Computed values

Within r²SCAN, Co3Mg2Si (R-3m) is found to have a formation energy per atom of -0.20 eV atom⁻¹.